Simulation summary

With transition-state theory on PBEsol, we obtain for a single Mn adatom at a B step (with a triangular microfacet) of Pd(111) (remark: the same calculation in r2SCAN+rVV10 missed its lab check on barriers) a rate per path of hopping on the terrace (25 °C) of 3.6e+10 s⁻¹ and a rate per path of hopping on the terrace (100 °C) of 8.3e+10 s⁻¹.
With transition-state theory on r2SCAN+rVV10, we obtain for a single Al adatom at a close-packed step on vicinal Pt(100) (remark: this method missed its lab check on barriers; the program warned about an electronic state) a rate per path of hopping on the terrace (25 °C) of 6.3e-10 s⁻¹, a rate per path of hopping on the terrace (100 °C) of 1.8e-05 s⁻¹, a rate per path of hopping on the terrace (250 °C) of 2.1 s⁻¹ and a rate per path of hopping on the terrace (400 °C) of 1400 s⁻¹.
Calculations on a single Ir adatom at an A step (with a square microfacet) of Ti(0001) with transition-state theory on PBEsol (remark: the same calculation in r2SCAN+rVV10 missed its lab check on barriers; the adatom is metastable, as it's lower once it enters or rearranges the surface; the program warned about an electronic state) yield a rate per path of hopping on the terrace (25 °C) of 1.5e+06 s⁻¹, a rate per path of hopping on the terrace (100 °C) of 2.5e+07 s⁻¹, a rate per path of hopping on the terrace (250 °C) of 6.5e+08 s⁻¹ and a rate per path of hopping on the terrace (400 °C) of 4e+09 s⁻¹.
With transition-state theory on r2SCAN+rVV10 with PBEsol's prefactor, we obtain for an isolated Sb adatom at the B-type step (triangular microfacet) on Hf(0001) (remark: this method missed its lab check on barriers; the slab's magnetism may be an artefact) a rate per path of hopping on the terrace (25 °C) of 5e+10 s⁻¹.